DFT results

* W2VSnS8 (space group Imm2), (010) in-plane biaxial strain of -2.25%: r²SCAN+rVV10 total magnetic moment per atom 0.1 μB per atom
* GeC (space group P63/mmc), uniaxially strained by -1.2% along [0001]: DFT (LDA) (remark: without LO-TO splitting) top zone-centre optical mode 893 1/cm
* BaCuSO (space group Pmmm), -0.75% uniaxial strain along [001]: DFT (r2SCAN) DOS near EF (about ±0.2 eV) 0.352 states/eV per atom, average vF 4.797 10⁵ m/s
* Pd4CuIn (space group F-43m): hybrid DFT (HSE06) (remark: doubtful: it includes the strain energy of another functional's geometry) ΔHf -0.1 eV atom⁻¹
* Ta2HfS2Se4 (space group P3m1): rev-vdW-DF2 mean atomic volume 23 Å³ per atom
* Rb2InGaAs2O (space group Cm), at p = 4 GPa: hybrid DFT (HSE06) mean atomic volume 24 Å³ per atom
* Ba4Ta2O9 (space group P63/m): LC-ωPBE calculated min. direct gap 11.13 eV
* Cs2PbHgCl6 (space group Fm-3m): TASK hole conductivity effective mass (directional harmonic mean) 0.503 m0